We ran ωB97M-V//r2SCAN+rVV10 on the reaction SiH2(g) + H* → SiH3* (insertion in a surface bond) at a surface Si atom at a step's edge on Si(001)-(2×1)-H surface with SB steps (unrebonded) (4.73 nm² cell) (remark: not checked against measurements; a structure isn't fully relaxed) and found that its adsorption energy before reaction (negative if bound) is -0.90 eV and its reaction energy (from the separated reactants to the product) is -2.55 eV.